At the r2SCAN+SOC level, the V_B⁰ defect in cubic Ti₂Ir₆B in #225 (36-atom cell, from the pure elements) (remark: doubtful: it includes the strain energy of another functional's geometry) shows a formation energy E_f of 0.1 eV.
At the PBEsol level, CaAg2IrF8 in P2/m shows a near-Fermi-level density of states (DOS, window half-width ≈ 0.4 eV) of 0.482 states/eV per atom, a spin polarisation near the Fermi level of -27.35 % and a maximum spin magnetic moment on a single atom of 0.395 Bohr magnetons.
According to LDA, hexagonal Hf₆MnAs₂ in #189 has a near-Fermi-level density of states (DOS, window half-width ≈ 0.4 eV) of 0.919 states/eV per atom, a spin polarisation near the Fermi level of -0.24 % and a maximum spin magnetic moment on a single atom of 0.492 Bohr magnetons.
At the PBEsol level, InGa4Bi in P6/mmm shows a cell volume per atom of 22 Å³/atom.
According to PET-OMat-S (machine-learned potential), K2CdGeSe2S2 in C2 has a formation enthalpy of -0.8 eV atom⁻¹.
According to HISS, trigonal Zr₂Sn₂S₃Se₅ in #156 has a computed widest DOS gap near the Fermi level EF of 1.328 eV and a computed HOMO-LUMO gap of 1.328 eV.
According to HSE06, the V_In⁰ defect in tetragonal Sc₂NiIn in #123 (32-atom cell) has a near-Fermi-level density of states (DOS, window half-width ≈ 0.4 eV) of 0.440 states/eV per atom.
At the r2SCAN level, tetragonal BaZn₃Al₄ in #123 (remark: doubtful) shows a near-Fermi-level density of states (DOS, window half-width ≈ 0.4 eV) of 0.315 states/eV per atom.
At the PET-OMAD-S (machine-learned potential) level, the Ti_Ta defect (site 1 of 2) in orthorhombic TaRh in #51 (1 in 12) shows an energy of substitution of -0.5 eV.
At the vdW-DF2 level, the Heᵢ⁰ defect in orthorhombic K₆O₂ClBr in #65 (30-atom cell, from the pure elements) (remark: doubtful: it includes the strain energy of another functional's geometry) shows a formation energy E_f of 0.2 eV.
At the PBEsol level, the V_Sb⁰ defect in rock-salt lanthanum antimonide (32-atom cell) shows a near-Fermi-level density of states (DOS, window half-width ≈ 0.4 eV) of 0.333 states/eV per atom.
At the r2SCAN level, BaAu3Si in C2/m shows a near-Fermi-level density of states (DOS, window half-width ≈ 0.4 eV) of 0.399 states/eV per atom.
According to WC, a (110) slab of tetragonal Al₂GeS in #122 (9.9 Å film) (remark: doubtful: it includes the strain energy of another functional's geometry) has a surface energy σ of 0.7 J/m².
According to PBEsol, a (100) film of CaMgPt2Al (about 10 Å thick, with Zn for the outermost Al) has an E_vac − EF of 3.7 eV.
According to r2SCAN+rVV10, a (100) slab of tetragonal Co₂PtNi in #139 (3.6 Å film) has a spin polarisation near the Fermi level of -68.25 % and a maximum spin magnetic moment on a single atom of 2.169 Bohr magnetons.
At the HSE06 level, a (100)-oriented slab of HgTlCl (about 9 Å thick (on the ordered crystal's own axes), with I for the outermost Cl) shows an electron affinity of 3.9 eV.
According to HSE06, LaRuPdSi2 in I-4m2 (remark: doubtful: it includes the strain energy of another functional's geometry) has a formation enthalpy of -1.0 eV atom⁻¹.
According to MACE-MPA-0+D3(BJ) (machine-learned potential), the Ga_In⁰ defect (site 1 of 4) in trigonal In₂GaPAs₂ in #156 (48-atom cell, from the pure elements) has a formation energy E_f of -0.3 eV.
According to PBEsol, the (11-20) surface of Pt2CuIn4 in R-3m (4.3 Å film) has an E_vac − EF of 4.3 eV.
According to HSE06, rhombohedral YMoW₃Cu₃O₁₂ in #148 has a magnetic moment per atom of 0.0 μ_B/atom.
At the LAK level, the Hg_Zn defect (site 2 of 2) in monoclinic Ba₂Zn₂PAsO in #8 (1 in 8) (remark: doubtful: it includes the strain energy of another functional's geometry) shows an energy of substitution of 1.8 eV.
According to PBEsol, the O_N defect (site 4 of 4) in orthorhombic Ti₅VN₃ in #65 (1 in 12) has an energy of substitution of -1.4 eV.
At the PBEsol level, Li substituting for Nb in C15 NbCo2 in Fd-3m (1 in 8) shows a unit-cell parameter a of 6.625 Å, an average nearest-neighbor distance at the 16-coordinate dopant site of 2.755 Å and a relative change in volume per atom of -1.164 %.
At the r2SCAN level, a (100)-oriented slab of Ca₂Ir₂In (about 10 Å thick (on the ordered crystal's own axes), with Y for the outermost Ca) shows an E_vac − EF of 3.3 eV.